With DFT (PBEsol), we obtain for Na₂ThAu₂Te₄ (C2/m) (remark: doubtful) a hole eff. mass (directional harmonic avg.) of 0.272 mₑ. Calculations on Sn₂Ge₉Pb (P3m1) with optB88-vdW yield a calculated bandgap of 0.00 eV. With DFT (PBEsol), we obtain for Mn₂IrB₂ (Cmmm) a compression modulus of 279 GPa. With MACE-MPA-0 (machine-learned potential), we obtain for SrNiZnGe2 (I4mm) an average volume per atom of 19.4 A^3/atom. Calculations on InB₃P₂As₂ (Amm2) with DFT (PBEsol) yield a density of states within about 0.2 eV of the Fermi energy of 0.053 states/eV per atom, an arithmetic mean of the Voigt and Reuss shear moduli of 56.05 GPa, a VRH Young's modulus of 142.9 GPa, a Poisson's ratio from the Hill-averaged bulk and shear moduli of 0.275, a theoretical Vickers hardness (H_v, empirical model) of 8.464 GPa and a longitudinal sound velocity v_l (polycrystalline) of 6.206 km s⁻¹. Calculations on La₇YSe₁₂ (C2) with DFT (PBEsol) yield an arithmetic mean of the Voigt and Reuss shear moduli of 18.05 GPa, a VRH Young's modulus of 46.75 GPa, a maximum zone-centre vibrational frequency of the computational cell of 201.1 cm-1, an E_mix (ref. La₂Se₃ and Y₂Se₃, both Fddd) of -0.421 meV per atom, a Poisson's ratio from the Hill-averaged bulk and shear moduli of 0.295 and a longitudinal sound velocity v_l (polycrystalline) of 3.518 km s⁻¹. With r2SCAN meta-GGA, we obtain for ZnPtO₃ (R3c) a hole eff. mass (directional harmonic avg.) of 1.889 mₑ and a maximum zone-centre vibrational frequency of the computational cell of 639.3 cm-1. Calculations on Li2TeIBr5 (Cm) with DFT-LDA yield a calculated min. direct gap of 2.142 eV. Calculations on ZrS₂ (R3̄m) with r2SCAN+D3(BJ) yield a lowest optical phonon frequency at Γ (imaginary shown as negative) of 161.5 cm-1. Calculations on Ba6S5Te (C2/m) (+2.25% shear strain between [001] and [010]) with r2SCAN meta-GGA (remark: without LO-TO splitting) yield a maximum zone-center phonon frequency (no LO-TO splitting) of 218 cm-1. With DFT-LDA, we obtain for ZnIrF₆ (R3̄) a net spin moment of 0.12 μB/atom. Calculations on RbBiO2 (C2/c) with WC yield a calculated bandgap of 2.01 eV. Calculations on CdGaAlSSe₃ (P1) (-2% isotropic strain within the (001) plane) with TM (remark: doubtful: the cell isn't fully relaxed) yield an average volume per atom of 24.1 A^3/atom. With r2SCAN meta-GGA, we obtain for TaNb₃ (P2/m) (same cell size and shape as TaMo₃) a mean nearest-neighbour distance of 2.738 angstrom and an average of the 8 shortest interatomic distances from the Nb site of 2.757 angstrom. Calculations on KTlH₂F₄ (I422) with r2SCAN meta-GGA yield a m_e* of 0.93 mₑ. With HSE12s, we obtain for Nb₄AsP₃ (C2) (-1.5% isotropic strain within the (001) plane) a calculated bandgap of 0.00 eV. With DFT (PBEsol), we obtain for Li₂MgPbSe₃S (P1) a polycrystalline shear wave velocity of 1.647 km s⁻¹ and a Debye temperature from elastic wave velocities of 188.1 K. With r2SCAN meta-GGA, we obtain for Ta₄Nb₄NiPd₃ (I4mm) (under 3 GPa) a density of states within about 0.4 eV of the Fermi energy of 0.743 states/eV per atom. With HSE06 hybrid DFT, we obtain for HfZrN₂O (I4mm) (ε = +1.5% along [110], all other strain components zero) a calculated min. direct gap of 2.852 eV. Calculations on Ba₂SnO₄ (Pbam) with DFT (PBEsol) yield a static relative permittivity of 15.8. Calculations on Sc₂O₂Se (P3̄m1) with DFT (PBEsol) yield a ΔH_f of -3.03 eV atom⁻¹. With HSE06 hybrid DFT, we obtain for Mg₂BeSTe₂ (Imm2) a calculated min. direct gap of 2.508 eV. Calculations on BiInSb₂S₆ (Cm) (under 2 GPa) with RS-DDH+SOC yield a calculated min. direct gap of 1.088 eV. As measured, K3GeSe3 (phase not stated) has a density of 3.21 g/cm³ (single crystal, calculated from X-ray cell). With r2SCAN meta-GGA, we obtain for K3GeSe3 (C2/m) an a-axis lattice constant of 9.085 angstrom, a unit-cell parameter b of 12.91 angstrom, a lattice parameter c of 8.474 angstrom, a theoretical density of 3.194 g/cm3, a mean nearest-neighbour distance of 2.777 angstrom and a conventional unit-cell parameter β of 116.7 °. Calculations on AlPbO₃ (P3̄1m) (-1% strain applied along the [112̄0] axis) with r2SCAN meta-GGA yield an average volume per atom of 14.9 A^3/atom. Calculations on NbVCN (P6̄m2) with MN15-L yield a net spin moment of 0.28 μB/atom. Calculations on Ba₂SrMgS₄ (Cmmm) with HSE06 hybrid DFT yield a calculated bandgap of 3.12 eV. Calculations on Cs4Si2As3P (Cm) with HSE06 hybrid DFT yield a ΔH_f of -0.54 eV atom⁻¹. With MACE-MPA-0 (machine-learned potential), we obtain for ZnPb₃S₃Se (R3m) an average volume per atom of 25.8 A^3/atom. With DFT (PBEsol), we obtain for TaNbCu₃Ag₃ (P4mm) a density of states within about 0.2 eV of the Fermi energy of 0.369 states/eV per atom, an arithmetic mean of the Voigt and Reuss shear moduli of 49.64 GPa, a VRH Young's modulus of 135.5 GPa, a stiffness matrix element C11 of 256.8 GPa, a stiffness matrix element C12 of 86.86 GPa and a stiffness matrix element C13 of 157.4 GPa. Calculations on ZrTaSnS6 (P3m1) (on the lattice of ZrTaSnSe6) with r2SCAN+D3(BJ) yield a mean nearest-neighbour distance of 2.566 angstrom and an average of the 3 shortest interatomic distances from the S site of 2.566 angstrom. Calculations on Li2NbBiO6 (R-3) with SevenNet-0 (machine-learned potential) yield an average volume per atom of 11.8 A^3/atom.